When interstitial N at the metastable form of the coincidence interface of NiAl(110) with N-terminated wurtzite AlN(000-1) (one solute atom per 0.93 nm², matched at 8:11 surface cells, rotated by 12.4°, AlN strained by 3.7% and -2.7%) is calculated with RPBE (remark: not checked against measurements; an idealized interface, with no sites tried inside the AlN; the clean interface may be only metastable; may depend strongly on the coverage), the segregation energy of the most favorable segregation site, with respect to an interstitial site in bulk NiAl (negative for binding) is -1.77 eV.